At the an optimally tuned hybrid (PBE-based) level, calcium oxide (CaO) shows a calculated difference between the minimum direct gap and the fundamental gap with the optimally tuned hybrid functional of 0.44 eV, an optimally tuned α_SR of 28.0 % and a spread of the WF selected for tuning of 1.14 Å².
According to r2SCAN, Ti3SnO (Cmcm) has a net spin moment of 0.00 μB/atom.
At the evGW0 level, Cd₃BeTe₄ (P4̄3m) shows a calculated electronic band gap of 2.40 eV.
According to PBEsol, Ti₁₆GaSi₃₁ (C2) has an E_f of -0.65 eV atom⁻¹.
According to r2SCAN, a (110) slab of Cs₁₂SrHg₁₁Sb₁₂Se₃₆ (Cm) (remark: perhaps lowered by a distortion) has a surface energy σ of 0.19 J m-2.
According to r²SCAN+rVV10, HfTi₇N₈ (Fm3̄m) has a volume of 9.7 Å³ per atom.
According to r²SCAN+rVV10, InAsTe₂ (R3̄m) has a net spin moment of 0.00 μB/atom.
According to r2SCAN, the (3-2-12) surface of Hf12TiN7 (R-3) has a surface energy σ of 2.17 J m-2.
At the r²SCAN+U+rVV10, with faces that a learned potential relaxed and DFT didn't level, 3R-cuprous ferrite shows a formation energy of a 5 nm nanoparticle from MLIP-relaxed slabs (no DFT relaxation) of -1.172 eV atom⁻¹.
At the the study of a defect (r²SCAN, against HSE06's band edges) level, a Zn interstitial in Zn₃TeS₂ (Cc) shows a defect formation energy at mid-gap under the most favorable growth conditions of 2.08 eV and an interstitial formation energy at mid-gap (elemental reference) of 2.08 eV.
According to r2SCAN, Zn₃BeSe₄ (I4̄2m) has a ρ of 5.10 g/cm3 and an atomization energy per atom of 3.15 eV atom⁻¹.
At the r²SCAN+U level, FeAlTiO₅ (C2/m) shows a net spin moment of 0.00 μB/atom.